tetragonal Sr2Ca2Bi2S (I4/mmm) / HSE06 / average electron effective mass: 0.10 m0
orthorhombic CsKMgSnS4 (I222) / HSE06 / average electron effective mass: 0.37 m0
tetragonal Ra2MgF6 (I4/mmm) / PBEsol / average electron effective mass: 0.40 m0
orthorhombic Hg2GeTe4 (Fmm2) / HSE06 / average electron effective mass: 0.11 m0
monoclinic Zn3Sb2O6 (P21/c) / LDA / average electron effective mass: 1.72 m0
Ba2InGaBi2 (Pm) / r2SCAN / average electron effective mass: 0.41 m0
tetragonal Cs2KRbHg2Te2 (P4222) / r2SCAN / average electron effective mass: 0.51 m0
monoclinic Ge3Cl8 (P21/c) / r2SCAN / average electron effective mass: 1.34 m0
tetragonal Cd2HgS2Te (I-4m2) / r2SCAN / average electron effective mass: 0.07 m0
BeCd4Se2S3 (C2) / r2SCAN / average electron effective mass: 0.16 m0
orthorhombic Sn3Si3N8 (Imm2) / HSE06 / average electron effective mass: 0.29 m0
monoclinic CsK2HSe2O8 (Cm) / AM05 / average electron effective mass: 0.62 m0